Simulation summary

r2SCAN molecular dynamics gives one impact of a neutral 25 eV Ar atom on α-cristobalite SiO2(101) with 4.9 Cl per nm² (incident along the normal, on a line that passes 1.52 Å from Cl 1.5 Å above the top and 1.48 Å from Si 0.5 Å below the top, slab at 0 K, depths below the host's highest atom, negative above it) (remark: one trajectory, not a mean) a projectile depth at 1.2 fs of -4.85 angstrom, a projectile depth at 7.1 fs of -4.20 angstrom, a projectile depth at 13 fs of -3.56 angstrom, a projectile depth at 19 fs of -2.92 angstrom, a projectile depth at 25.3 fs of -2.33 angstrom and a projectile depth at 26.7 fs of -2.21 angstrom. r2SCAN molecular dynamics gives one impact of a neutral 50 eV Ar atom on Si(111):Cl (1 Cl on each outermost Si) (0° incidence (along the normal), aimed 0.1 Å from the top Si atom, passing an Cl 2.1 Å above the top at 0.10 Å and an Si at the top at 0.10 Å, slab temperature 0 K, depths from the uppermost host atom, positive into the slab) (remark: the slab is thin for this impact; one trajectory, not a mean) a projectile depth at 0.8 fs of -5.73 angstrom, a projectile depth at 5 fs of -5.08 angstrom, a projectile depth at 9.2 fs of -4.43 angstrom, a projectile depth at 13.5 fs of -3.79 angstrom, a projectile depth at 18.8 fs of -3.17 angstrom and a projectile depth at 20.1 fs of -3.09 angstrom.